First-principles data

## freestanding (001)-oriented tetragonal HfO2 (P42/nmc) thin film with a thickness of 6 cation layers, indexed on a 3.6 × 3.6 × 5.2 Å cell, with 1 NH3 taken up on each face per 25 Å² cell
r2SCAN on r2SCAN+rVV10 geometries results
remark: not checked against measurements; the film left that phase as it relaxed, and what it became depends on the search; the bare film is only metastable
reaction energy per NH3 taken up by the bare film (negative if exothermic): -1.681 eV

## a free-standing (111) film of 5 cation layers cut from polar orthorhombic (Pca21) Hf0.5Zr0.5O2, polar axis c, Hf and Zr in alternate planes, with 1 × (O replaced by N on the positive face and H⁺ added on the negative face) per 45 Å² cell
one-shot HSE06 on r2SCAN+rVV10 orbitals and geometries results
remark: not checked against measurements
surface charge-pair formation energy E_f with respect to the clean film (per pair, NH3 in, H2O out, favorable if negative): 0.531 eV

## a free-standing (112) film of 8 cation layers cut from tetragonal (P42/nmc) ZrO2, indexed on a 3.6 × 3.6 × 5.2 Å cell, with 3 H2O taken up on each face per 37 Å² cell
r2SCAN+rVV10 results
remark: this method missed its lab check; the bare film is only metastable; it may have no barrier to the lower form; only metastable
reaction energy per H2O taken up by the bare film (negative if exothermic): -1.609 eV